{"compound": "osmium germanide (Os3Ge)", "space_group": "P63/mmc", "method": "HSE06 hybrid DFT", "electronic DOS in a window of about ±0.2 eV centered on the Fermi energy [states/eV per atom]": 0.811}
{"compound": "C2H7N3S2", "space_group": "P-1", "system": "at 3 GPa", "method": "SOGGA", "remark": "doubtful: the cell may not be fully relaxed", "reciprocal of the direction-averaged inverse hole effective mass [mₑ]": 3.135}
{"compound": "Mg4Pb intermetallic", "space_group": "P-3m1", "method": "HSE06 hybrid DFT", "electronic DOS in a window of about ±0.2 eV centered on the Fermi energy [states/eV per atom]": 0.317}
{"compound": "cobalt(III) oxide", "space_group": "Ia-3", "method": "DFT-LDA", "remark": "doubtful: the gap is so narrow that the bands may be crossed or inverted", "theoretical band-gap energy [eV]": 0.14, "measured": "Co2O3 (phase not stated): band gap 1.8 eV (approximate value)"}
{"compound": "magnesium vanadium oxide (MgVO3)", "space_group": "Cmcm", "method": "DFT (PBEsol)", "E_f [eV atom⁻¹]": -2.61}
{"compound": "Ta2Se5", "space_group": "Pmmn", "system": "-2% biaxial strain in the (001) plane", "method": "DD-r2SCANH", "theoretical direct gap Eg,dir [eV]": 1.519}
{"compound": "half-Heusler NiErSb", "space_group": "F-43m", "system": "biaxially strained by -1% in the (110) plane", "method": "HSE06 hybrid DFT", "highest spin magnetic moment among all atomic sites [Bohr magnetons]": 3.015, "ΔE vs. the undeformed cell [meV atom⁻¹]": 2.714, "direction-averaged in-plane stress σip (positive for tension) [GPa]": -2.147}
{"compound": "gold tin antimonide (Au5SnSb)", "space_group": "P4/mmm", "method": "r2SCAN meta-GGA", "electronic DOS in a window of about ±0.2 eV centered on the Fermi energy [states/eV per atom]": 0.403}
{"compound": "indium manganese zinc fluoride (In2MnZnF6)", "space_group": "Fm-3m", "method": "r2SCAN meta-GGA", "bulk modulus K [GPa]": 80}
{"compound": "vanadium cobalt nickel silicide (V4CoNi3Si4)", "space_group": "Pmm2", "system": "at 8 GPa", "method": "HSE06 hybrid DFT", "electronic DOS in a window of about ±0.4 eV centered on the Fermi energy [states/eV per atom]": 0.295}
{"compound": "HfTeF2", "space_group": "Pmmn", "method": "r2SCAN meta-GGA", "optical absorption threshold at 10 per micron [eV]": 2.303, "reflectance at 589 nm [%]": 33.22, "index of refraction n for 589 nm light": 3.708, "absorption index k at 589 nm": 0.215, "index of refraction n for 193 nm light": 1.558, "absorption index k at 193 nm": 1.409}
{"compound": "Rh5Ni2", "space_group": "I4/mmm", "system": "at 2 GPa", "method": "DFT (PBEsol)", "total magnetic moment per atom [μ_B/atom]": 0.10}